DFT results

As measured, V2O5 (orthorhombic, Pmmn) has a density of 3.36 g/cm³. Within DFT-PBE, V2O5 (space group I4/mmm, #139) is found to have a ρ of 2.745 g/cm3, an average nearest-neighbour interatomic distance of 1.795 Å, an a-axis length of 4.991 Å, a lattice constant c of 8.833 Å and an average distance from the V site to its 5 nearest neighbors of 1.809 Å.
Within PBE+D3(BJ), VS2 (space group R3m, #160) is found to have a ρ of 3.929 g/cm3, an average nearest-neighbour interatomic distance of 2.337 Å, an a-axis length of 3.138 Å, a lattice constant c of 17.11 Å and an average distance from the V site to its 6 nearest neighbors of 2.338 Å.
Experimentally, CuSe (klockmannite, P63/mmc) has a density of 5.99 g/cm³ (natural mineral). CuSe (space group P63/mmc) was studied in PBE+D3(BJ), where its ρ equals 7.236 g/cm3, its average nearest-neighbour interatomic distance equals 2.555 Å, its a-axis length equals 3.809 Å, its lattice constant c equals 5.206 Å and its shortest distance between copper and a neighbouring atom equals 2.555 Å.
Within DFT-PBEsol, BaCaO2 (space group R-3m, #166) is found to have a ρ of 3.574 g/cm3, an average nearest-neighbour interatomic distance of 2.233 Å, an a-axis length of 4.030 Å, a lattice constant c of 20.75 Å and an average distance from the Ca site to its 2 nearest neighbors of 2.075 Å.
Within DFT-PBE, SmAgGa3 (space group I-4m2, #119) is found to have a ρ of 7.492 g/cm3, an average nearest-neighbour interatomic distance of 2.714 Å, an a-axis length of 4.338 Å, a lattice constant c of 11.01 Å and an average distance from the Ag site to its 4 nearest neighbors of 2.642 Å.
Cd2AsBr (space group R3m, #160) (at 2 GPa) was studied in DFT-PBE, where its ρ equals 5.191 g/cm3, its average nearest-neighbour interatomic distance equals 2.632 Å and its average distance from the Br site to its 4 nearest neighbors equals 2.939 Å.
Measurements on FeSO4 (α, CrVO4 type, Cmcm) find a density of 3.65 g/cm³ (powder, X-ray density). alpha-FeSO4 (space group Cmcm) (spins alternating (001) planes) was studied in DFT-PBE, where its ρ equals 3.485 g/cm3 and its average nearest-neighbour interatomic distance equals 1.581 Å.
LaTaP2I2 (space group R-3m) was studied in DFT-PBE, where its ρ equals 6.767 g/cm3, its average nearest-neighbour interatomic distance equals 2.756 Å, its a-axis length equals 5.253 Å, its lattice constant c equals 19.58 Å and its average distance from the I site to its 6 nearest neighbors equals 3.120 Å.
Within DFT (r2SCAN), Ba3Sn2TiO9 (space group P4/mmm, #123) is found to have a ρ of 6.800 g/cm3, an average nearest-neighbour interatomic distance of 2.192 Å, an a-axis length of 4.096 Å, a lattice constant c of 12.25 Å and an average distance from the Sn site to its 6 nearest neighbors of 2.061 Å.
LaTaO4 (space group P-4m2, #115) was studied in DFT-PBEsol, where its ρ equals 8.621 g/cm3, its average nearest-neighbour interatomic distance equals 2.162 Å, its a-axis length equals 3.606 Å, its lattice constant c equals 5.685 Å and its average distance from the La site to its 4 nearest neighbors equals 2.290 Å.
KLuSn2O6 (space group Amm2, #38) was studied in DFT-PBE, where its ρ equals 6.602 g/cm3, its average nearest-neighbour interatomic distance equals 2.138 Å, its a-axis length equals 8.174 Å, its unit-cell parameter b equals 5.721 Å, its lattice constant c equals 5.889 Å and its average distance from the Lu site to its 5 nearest neighbors equals 2.293 Å.
Ge2InGaTe5 (space group P3m1) was studied in rev-vdW-DF2, where its ρ equals 6.282 g/cm3, its average nearest-neighbour interatomic distance equals 2.887 Å, its a-axis length equals 4.198 Å, its lattice constant c equals 16.76 Å and its average distance from the In site to its 6 nearest neighbors equals 3.018 Å.
In experiments on NbN (Fm-3m), the density is 8.47 g/cm³ (cubic, 298 K) and a = 4.388 Å (fcc). Within DFT (LDA), δ-NbN is found to have a ρ of 8.582 g/cm3, an average nearest-neighbour interatomic distance of 2.179 Å, an a-axis length of 4.358 Å and an average distance from the Nb site to its 6 nearest neighbors of 2.179 Å.
K2AuPCl6 (space group Fm-3m, #225) was studied in DFT (r2SCAN), where its ρ equals 3.355 g/cm3, its average nearest-neighbour interatomic distance equals 2.667 Å, its a-axis length equals 10.09 Å and its average distance from the P site to its 6 nearest neighbors equals 2.414 Å.
Ta2TiC3 (space group P-3m1) was studied in DFT-PBE, where its ρ equals 11.31 g/cm3, its average nearest-neighbour interatomic distance equals 2.212 Å, its a-axis length equals 3.141 Å, its lattice constant c equals 7.661 Å and its average distance from the Ta site to its 6 nearest neighbors equals 2.226 Å.
NaNdZr2O6 (space group Fm-3m) was studied in DFT-PBE, where its ρ equals 5.223 g/cm3, its average nearest-neighbour interatomic distance equals 2.240 Å, its a-axis length equals 8.275 Å and its average distance from the Nd site to its 12 nearest neighbors equals 2.926 Å.
PtRu5 (space group Pmmm, #47) was studied in DFT-PBE, where its ρ equals 13.76 g/cm3, its average nearest-neighbour interatomic distance equals 2.663 Å, its a-axis length equals 2.706 Å, its unit-cell parameter b equals 3.828 Å, its lattice constant c equals 8.163 Å and its average distance from the Ru site to its 12 nearest neighbors equals 2.705 Å.
Pb2ZrSnSe6 (space group Cm, #8) was studied in DFT (r2SCAN), where its ρ equals 5.387 g/cm3, its average nearest-neighbour interatomic distance equals 2.595 Å, its a-axis length equals 13.14 Å, its unit-cell parameter b equals 8.640 Å, its lattice constant c equals 6.030 Å and its β (conventional cell) equals 98.64 deg.
GeIn2S2Te2 (space group Imm2) was studied in DFT-PBE, where its ρ equals 5.502 g/cm3, its average nearest-neighbour interatomic distance equals 2.619 Å, its a-axis length equals 5.594 Å, its unit-cell parameter b equals 6.002 Å, its lattice constant c equals 11.18 Å and its d_avg (In site to first-shell neighbours) equals 2.862 Å.
Cd2SnGeO6 (space group R3, #146) was studied in DFT-PBE, where its ρ equals 7.162 g/cm3, its average nearest-neighbour interatomic distance equals 2.014 Å, its a-axis length equals 5.483 Å, its lattice constant c equals 13.68 Å and its average distance from the Cd site to its 3 nearest neighbors equals 2.224 Å.
Within DFT (r2SCAN), PbSi7 (space group Pm) is found to have a ρ of 3.790 g/cm3, an average nearest-neighbour interatomic distance of 2.385 Å, an a-axis length of 6.544 Å, a unit-cell parameter b of 3.938 Å, a lattice constant c of 6.866 Å and a β (conventional cell) of 90.05 deg.
Within DFT-PBE, YScInN3 (space group Cmcm, #63) is found to have a ρ of 6.100 g/cm3, an average nearest-neighbour interatomic distance of 2.286 Å, an a-axis length of 4.739 Å, a unit-cell parameter b of 14.07 Å and a lattice constant c of 4.748 Å.
Within DFT-PBE, HfZrB2 (space group P4/mmm) is found to have a ρ of 8.379 g/cm3, an average nearest-neighbour interatomic distance of 2.433 Å, an a-axis length of 3.441 Å, a lattice constant c of 4.876 Å and an average distance from the B site to its 6 nearest neighbors of 2.435 Å.
Within DFT-PBE, La5Sn3 (space group P63/mcm, #193) is found to have a ρ of 6.316 g/cm3, an average nearest-neighbour interatomic distance of 3.310 Å, an a-axis length of 9.539 Å, a lattice constant c of 7.010 Å and an average distance from the Sn site to its 11 nearest neighbors of 3.579 Å.
In2Pd3Ge (space group R-3m) was studied in DFT-PBE, where its ρ equals 9.533 g/cm3, its average nearest-neighbour interatomic distance equals 2.662 Å, its a-axis length equals 5.671 Å, its lattice constant c equals 11.66 Å and its average distance from the In site to its 16 nearest neighbors equals 3.188 Å.
CaHg5 (space group F-43m, #216) was studied in DFT-PBE, where its ρ equals 10.73 g/cm3, its average nearest-neighbour interatomic distance equals 3.229 Å, its a-axis length equals 8.643 Å and its d_avg (Hg site to first-shell neighbours) equals 3.283 Å.
Within DFT-PBE, LaZn2GaAs (space group P4/nmm, #129) is found to have a ρ of 6.700 g/cm3, an average nearest-neighbour interatomic distance of 2.684 Å, an a-axis length of 4.555 Å, a lattice constant c of 9.897 Å and an average distance from the Ga site to its 5 nearest neighbors of 2.576 Å.
Experimentally, SrTiO3 (Pm-3m) has a density of 5.122 g/cm³ (293 K). Within DFT-PBE, SrTiO3 (space group R3m, #160) is found to have a ρ of 4.939 g/cm3, an average nearest-neighbour interatomic distance of 2.058 Å, an a-axis length of 5.581 Å, a lattice constant c of 6.860 Å and a shortest distance between titanium and a neighbouring atom of 1.898 Å.
SrSeS (space group Cc) was studied in DFT (LDA), where its ρ equals 4.335 g/cm3, its average nearest-neighbour interatomic distance equals 2.521 Å, its a-axis length equals 9.046 Å, its unit-cell parameter b equals 4.535 Å, its lattice constant c equals 8.422 Å and its β (conventional cell) equals 118.2 deg.
Within DFT-PBE, ZrSiC2 (space group P3m1, #156) (25% unlike-species pairs, P3m1 ordering) is found to have a ρ of 4.427 g/cm3 and an average nearest-neighbour interatomic distance of 1.992 Å.
Experimentally, CoFe (wairauite, Pm-3m) has a density of 8.23 g/cm³ (calculated from X-ray cell). CoFe (space group R-3m, #166) was studied in DFT-PBEsol, where its ρ equals 8.845 g/cm3, its average nearest-neighbour interatomic distance equals 2.473 Å, its a-axis length equals 2.485 Å, its lattice constant c equals 12.09 Å and its average distance from the Co site to its 12 nearest neighbors equals 2.479 Å.
Within DFT-PBE, OsPt2 (space group Immm, #71) is found to have a ρ of 21.30 g/cm3, an average nearest-neighbour interatomic distance of 2.726 Å, an a-axis length of 2.784 Å, a unit-cell parameter b of 3.920 Å, a lattice constant c of 8.289 Å and an average distance from the Os site to its 12 nearest neighbors of 2.769 Å.